First-principles data

Calculations on the point defect As_{Sn} in chalcopyrite BeSnAs₂ (I4̄2d, no. 122) (in the growth limit that most favours this defect) with r²SCAN with HSE06 band edges yield a formation energy with Fermi level in mid gap of 0.93 eV. With hybrid DFT (HSE06), we obtain for the N_{O}-C_{O} complex in alpha-alumina (R3̄c, no. 167) a net spin moment (charge +2) of 1 μB, a net spin moment (charge 0) of 1 μB, a net spin moment (charge -1) of 0 μB, a net spin moment (charge -2) of 1 μB and a net spin moment (charge -3) of 0 μB. Calculations on the point defect Ni_{Ta} in Ca₂Ta₂O₇ (calcium pyrotantalate) (C2/m, no. 12) with r²SCAN with HSE06 band edges (remark: further charges may be stable) yield a unpaired electrons (charge +1) of 2, a unpaired electrons (charge -2) of 3 and a unpaired electrons (charge -3) of 2. Calculations on the point defect N_{S} in LaPS₄ (I4₁/acd, no. 142) (Wyckoff position 32g (0.07, 0.0, 0.84)) with hybrid DFT (HSE06) yield a transition level above valence band (+1/0) of 0.50 eV, a transition level below conduction band (+1/0) of 3.03 eV, a transition level above valence band (0/-1) of 0.75 eV and a transition level below conduction band (0/-1) of 2.78 eV. With DFT (r2SCAN), we obtain for Hf3Al4C6 (R-3m) a states at Fermi level with spin-orbit coupling of 0.14 per eV per atom and a cohesive energy with spin-orbit coupling of 6.62 eV/atom. With r²SCAN+U, we obtain for the neutral point defect V_{Fe} in Ba₃FeSbO₇ (I4mm, no. 107) (iron-rich environment) a defect formation energy of 5.5 eV. With hybrid DFT (HSE06), we obtain for the Sr_{Hf}-Ba_{Hf} complex in m-hafnium oxide a net spin moment (charge -2) of 0 μB and a net spin moment (charge -4) of 0 μB. Calculations on a random solid solution of (V₀.₂₅Nb₀.₇₅)₂O₅ (C2/c, no. 15) with DFT (r2SCAN) yield a volume of 12 Å³ per atom.